First-principles data

InAl3B2P6 [P1], neutral B-on-P antisite (site 6 of 6), 24-atom cell, from the pure elements
functional: r2SCAN meta-GGA
formation energy: 2.2 eV

BaCuBi [P63/mmc], V_Cu^0, 24-atom cell, chemical potentials of the pure elements
functional: DFT (PBEsol)
formation energy: 0.0 eV

Hf10PtSb5 [C2], neutral Hf vacancy (15-fold site), 32-atom cell, from the pure elements
functional: DFT (PBEsol)
formation energy: 2.1 eV

Sr4Bi2Sb [I-42d], V_Bi^0, 28-atom cell, chemical potentials of the pure elements
functional: TM
remark: doubtful: it includes the strain energy of another functional's geometry
formation energy: 0.8 eV

ordered Sc0.2In0.4Al0.4N [Cm], V_Al^0 (site 2 of 2), 30-atom cell, chemical potentials of the pure elements
functional: DFT-LDA
remark: doubtful: it includes the strain energy of another functional's geometry
formation energy: 7.2 eV

Zr3N2 [R3m], neutral N vacancy (site 1 of 2), 35-atom cell, N-rich
functional: r2SCAN meta-GGA
formation energy: 3.3 eV

Li2CuAs [P-3m1], V_Cu^0, 32-atom cell, chemical potentials of the pure elements
functional: PET-MAD-S 1.6 (machine-learned potential)
formation energy: 0.4 eV

SrPdRhGe2 [P4/nmm], V_Sr^0, 30-atom cell, chemical potentials of the pure elements
functional: DFT (PBEsol)
formation energy: 3.6 eV

TiTaCu2Ge4 [P4mm], V_Ge^0 (next to 4 Ge, 2 Ta and 2 Ti), 32-atom cell, chemical potentials of the pure elements
functional: DFT-LDA
remark: doubtful: it includes the strain energy of another functional's geometry
formation energy: 1.5 eV

HfSnS2Te2 [P3m1], neutral S vacancy (next to 3 Hf), 24-atom cell, from the pure elements
functional: optB88-vdW
formation energy: 4.7 eV

YScGa2N4 [P2/m], neutral Sc vacancy, 32-atom cell, from the pure elements
functional: PET-OMat-S+D3(BJ) (machine-learned potential)
formation energy: 8.3 eV

LiFeTi2O6 [R3], V_O^0 (site 1 of 2), 40-atom cell, chemical potentials of the pure elements
functional: HSE06 hybrid DFT
remark: not the ground state; doubtful: it includes the strain energy of another functional's geometry
formation energy: 4.0 eV

Pt3Cu2Al10 [I4/mmm], V_Al^0 (next to 4 Cu), 30-atom cell, chemical potentials of the pure elements
functional: r2SCAN meta-GGA
formation energy: 2.3 eV

TiCu3Al2 [P63/mmc], V_Ti^0, 48-atom cell, chemical potentials of the pure elements
functional: MACE-MPA-0 (machine-learned potential)
formation energy: 2.0 eV

Hf2TiSnS8 [P3m1], Sn_Hf^0 (site 2 of 2), 36-atom cell, chemical potentials of the pure elements
functional: HSE06+D3(BJ)
remark: doubtful: it includes the strain energy of another functional's geometry
formation energy: 4.3 eV

RuCo2PtAl4 [R-3m], Ru_Pt^0, 32-atom cell, chemical potentials of the pure elements
functional: mBEEF
remark: doubtful: it includes the strain energy of another functional's geometry
formation energy: 0.2 eV